DFT results

compound & functional & log₁₀ of the forward rate constant k_f (s⁻¹) at 200 °C & log₁₀ of the forward rate constant k_f (s⁻¹) at 300 °C & log₁₀ of the forward rate constant k_f (s⁻¹) at 400 °C & log10 k_b (s⁻¹ per site, unit coverages) at 300 °C \\
\hline
surface reaction Ta(CH3O)3(NH3)* → Ta(CH3O)2(NH3)* + CH3O* on the N termination of ε-phase TaN(10-11) & harmonic transition-state theory on RPBE//rev-vdW-DF2 & 13.0 & 13.1 & 13.1 & 3.5 \\